| Formula | Symmetry | System | Functional | Remark | N(E) within ~0.2 eV of E_F [states/eV per atom] |
|---|---|---|---|---|---|
| ordered WGe0.5Si1.5 | Amm2 | (010)-oriented surface, film thickness 4.6 Å | DFT (PBEsol) | doubtful | 0.790 |
| NbWSi4 (niobium tungsten silicide) | Cmmm | (100)-oriented surface, film thickness 4.6 Å | DFT (PBEsol) | - | 0.651 |
| CrB-type strontium monosilicide | - | (001)-oriented surface, film thickness 10.1 Å | DFT (PBEsol) | doubtful | 0.350 |
| Ta-W compound TaW3 | Fm-3m | (110)-oriented surface, film thickness 4.5 Å | DFT (PBEsol) | - | 0.891 |
| W2ReS6 | Cm | - | PBE+D3(BJ) | - | 0.454 |
| FeSi-type chromium monosilicide | - | (001)-oriented surface, film thickness 11.4 Å | DFT (PBEsol) | doubtful | 1.023 |
| ordered Zr0.5Ti0.5N | C2/m | (010)-oriented surface, film thickness 14.0 Å | DFT-LDA | - | 0.393 |
| ordered Ga0.4Al0.6 | C2/m | (010)-oriented surface, film thickness 7.4 Å | DFT (r2SCAN) | doubtful | 0.319 |
| orthorhombic nickel monosilicide | Pnma | (001)-oriented surface, film thickness 8.3 Å | DFT-LDA | - | 0.499 |
| Co-Cu-Sn compound CoCuSn2 | P-3m1 | (11-20)-oriented surface, film thickness 4.0 Å | DFT (r2SCAN) | doubtful | 0.892 |
| niobium dioxide (NbO2) | P63/mmc | - | DFT (r2SCAN) | - | 0.748 |
| FeB-type TiSi | Pnma | (100) surface, 9.8 Å film | DFT (r2SCAN) | - | 0.511 |